Calculated properties

- Al(C2H5)2* + CuI* → Al(C2H5)2I* + Cu* reaction on the θ phase of CuAl2, (101) surface, Al/Cu-terminated: rev-vdW-DF2 transition-state Cu–I bond length for the bond being broken 4.00 angstrom, r(Al···I) of the newly forming bond in the transition structure 3.33 angstrom, imaginary frequency of the transition state (magnitude, rigid slab) 28 cm-1, net adsorbate charge at the transition state from Bader analysis -1.10 e, ΔE_ZPE‡ for the forward reaction 0.00 eV
- surface I-transfer reaction between Al(N(CH3)2)3* and CuI* yielding Al(N(CH3)2)3I* and Cu* on Al/Cu-terminated η2-CuAl(001) (b < c < a): rev-vdW-DF2 (remark: the barrier may be too low, as DFT didn't follow the whole path) transition-state Cu–I bond length for the bond being broken 3.40 angstrom, r(Al···I) of the newly forming bond in the transition structure 2.71 angstrom, imaginary frequency of the transition state (magnitude, rigid slab) 20 cm-1, net adsorbate charge at the transition state from Bader analysis -1.57 e, ΔE_ZPE‡ for the forward reaction 0.02 eV